DFT results

According to LAK on r²SCAN geometries, an In atom (bonded to 6 O; 3.80 Å from the defect) at an O vacancy holding two H (charge +2; as one H on metal and a hydroxyl; the missing O was bonded to 2 In and 1 Ga; nearest metals In at 2.0 Å, In at 2.1 Å, Ga at 2.8 Å, Ga at 3.0 Å and Ga at 3.4 Å) in a-In–Ga–Zn–O with cation ratio In:Ga:Zn = 3:2:1 (remark: such values missed their lab check, which had only other elements; a learned potential made the glass) has a quadrupole coupling C_Q of ¹¹⁵In of -125 MHz.
According to rev-vdW-DF2//r²SCAN+rVV10, the reaction Sn(C2H5)2* + F* + Zn(C2H5)2(g) → Sn(C2H5)3* + ZnF(C2H5)(g) at a top Sn atom (originally bonded to 5 O and 1 F) on fluorinated rutile SnO2 (110) facet with 9.3 × 10¹⁴ F atoms/cm² (1.29 nm² cell) (remark: not checked against measurements; a state may be metastable; sensitive to the slab's thickness) has a reaction energy of the ligand's uptake of 0.30 eV.